Simulation summary

Heusler Co$_2$FeSi, transition: Curie by r2SCAN linear response, Monte Carlo → linear-response Curie temperature T$_C$ 1583 K [experimental value: Curie temperature 1100 K (VSM)]
tetragonal MnCo$_5$Ga$_2$ [No. 123], transition: Curie by r2SCAN linear response, Monte Carlo → linear-response Curie temperature T$_C$ 1105 K